DFT results

r2SCAN meta-GGA run on cubic ScHfRuCo(1 1 0) (space group F-43m), 4.4 Å thick film finished: work function = 3.9 eV
HSE06 hybrid DFT run on GaBAs2 (space group P3m1), Cd substituting for Ga, 1 in 9 (remark: doubtful) finished: substitution energy E_sub = 1.5 eV
HSE06 hybrid DFT run on Ba3AlSn2O9 (space group P-3m1), neutral H interstitial, 30-atom cell finished: D(E) averaged from about 0.4 eV below to about 0.4 eV above EF = 0.363 states/eV per atom
DFT (PBEsol) run on monoclinic IrPTe(0 0 1) (space group P21/c), 6.0 Å thick film finished: work function = 4.7 eV
PET-OMAD-S (machine-learned potential) run on D022 VAl3 (space group I4/mmm), Cd substituting for V, 1 in 9 finished: substitution energy E_sub = 2.2 eV
DFT (PBEsol) run on Magnéli phase Ti5O9, As replacing O (site 8 of 9), on 1 of 18 sublattice sites finished: D(E) averaged from about 0.4 eV below to about 0.4 eV above EF = 0.488 states/eV per atom, net spin magnetisation per cell = 0.000 μ_B, maximum local spin moment = 0.000 μ_B
rev-vdW-DF2 run on trigonal Sn4Te5 (space group P-3m1) finished: D(E) averaged from about 0.4 eV below to about 0.4 eV above EF = 0.522 states/eV per atom
HISS run on trigonal Ti2C (space group P-3m1) finished: D(E) averaged from about 0.4 eV below to about 0.4 eV above EF = 0.496 states/eV per atom
r2SCAN meta-GGA run on tetragonal ordered Sn0.3Ge0.7 (space group I-4m2), neutral Ge monovacancy (site 4 of 4), 30 atoms/cell finished: D(E) averaged from about 0.4 eV below to about 0.4 eV above EF = 0.185 states/eV per atom
DFT (PBEsol) run on FeF2 (space group C2/m), (110) surface, 9.2 Å film (remark: not the ground state) finished: maximum local spin moment = 3.611 μ_B
r²SCAN+D3(BJ) run on rhombohedral ScCl (space group R-3m) finished: D(E) averaged from about 0.2 eV below to about 0.2 eV above EF = 1.620 states/eV per atom, ⟨vF⟩ = 1.110 10⁵ m/s
HISS run on 2H-YCuO2 (space group P63/mmc) finished: theoretical largest spacing between adjacent energy levels near the Fermi level = 4.536 eV, theoretical E_gap (HOMO-LUMO) = 4.536 eV [observed: YCuO2 (phase not stated): optical gap 3.5 eV]
HISS run on monoclinic Sc3Ag2Ga4(0 0 1) (space group C2/m), 21.8 Å thick film finished: D(E) averaged from about 0.2 eV below to about 0.2 eV above EF = 0.337 states/eV per atom
DFT (PBEsol) run on monoclinic Au3Sn2Sb2(1 1 0) (space group C2/m), 4.0 Å thick film finished: mean nearest-neighbour distance = 2.658 angstrom, slab thickness between the outermost nuclei = 2.791 angstrom, minimum distance between any two atoms = 2.616 angstrom
HSEsol run on tetragonal Pt3Pd2(1 1 0) (space group I4/mmm), 3.9 Å thick film finished: D(E) averaged from about 0.2 eV below to about 0.2 eV above EF = 1.141 states/eV per atom
HSE06+D3 run on Cu2SnBr6 (space group R-3), sheet, 4 layers finished: theoretical band gap = 1.6 eV
MS-PBEl run on triclinic InAl3AsSb3 (space group P1), S replacing As, on 1 of 4 sublattice sites finished: substitution energy E_sub = 0.6 eV
r2SCAN meta-GGA run on monoclinic K3ScH2F4 (space group C2/m) (remark: doubtful: the cell and its end members may not have kept one structure) finished: energy relative to the composition-weighted average of K3ScF6 and K3ScH6 in their C2/m forms = -5.133 meV atom⁻¹
r2SCAN meta-GGA run on tetragonal TaNi9Sb2 (space group P4/mmm), neutral Ni monovacancy (site 1 of 4), 48-atom simulation cell, with respect to the elemental phases finished: E_form = 2.0 eV
r2SCAN meta-GGA run on tetragonal NaMnBi (space group P4/nmm), neutral interstitial H atom, 24 atoms/cell (remark: doubtful) finished: net spin magnetisation per cell = 0.333 μ_B, maximum local spin moment = 4.081 μ_B
DFT (PBEsol) run on monoclinic Rb4TiVF10 (space group C2/m) finished: formation energy from the elements = -3.0 eV per atom
EV93 run on In4AlP2Sb3 (space group Cm), (010) surface, 8.7 Å film finished: electron affinity = 3.3 eV
HSE06 hybrid DFT run on cubic V2MoCr(1 1 0) (space group Fm-3m), 8.4 Å thick film finished: D(E) averaged from about 0.2 eV below to about 0.2 eV above EF = 0.761 states/eV per atom
DFT (PBEsol) run on V3W (space group P4/mmm), Mo substituting for W, 1 in 8 finished: substitution energy E_sub = -0.1 eV
PET-OMat-S (machine-learned potential) run on Ta3In (space group P4/mmm) finished: isotropic shear modulus μ (Hill approximation) = 54.53 GPa, E_VRH = 145.9 GPa, elastic modulus C11 = 193.0 GPa, elastic modulus C12 = 129.1 GPa, elastic modulus C13 = 133.8 GPa, elastic modulus C33 = 170.8 GPa
HSE06 hybrid DFT run on trigonal Ba2CdZnO2S2(11-20) (space group P3m1), 4.1 Å thick film finished: theoretical smallest direct gap = 3.538 eV
DFT (PBEsol) run on monoclinic Zn4Al (space group C2/m) finished: cell length a = 4.800 angstrom, b-axis length = 2.727 angstrom, lattice constant c = 11.25 angstrom, mass density = 6.563 g/cm^3, mean nearest-neighbour distance = 2.704 angstrom, average distance from Al to its 12 nearest neighbors = 2.765 angstrom
DD-RSH-CAM run on wollastonite-type CaGeO3 finished: theoretical largest spacing between adjacent energy levels near the Fermi level = 7.694 eV, theoretical E_gap (HOMO-LUMO) = 7.694 eV
HSE06 hybrid DFT run on Li2Ta3N5 (space group C2/m), (110) surface, 7.7 Å film finished: E_vac − E_VBM = 3.1 eV
r2SCAN meta-GGA run on rhombohedral Ti2V3Fe (space group R-3m), neutral Ti monovacancy, 24 atoms/cell finished: mean radial displacement of the defect's first coordination shell (positive outward) = 0.027 angstrom, maximum change in position of a host atom = 0.117 angstrom
WC run on orthorhombic MgPt2AlGa (space group Fmm2) finished: D(E) averaged from about 0.4 eV below to about 0.4 eV above EF = 0.378 states/eV per atom
DFT (PBEsol) run on orthorhombic Ag2S(1 0 0) (space group P212121), 8.8 Å thick film finished: γ_surf = 0.2 J/m2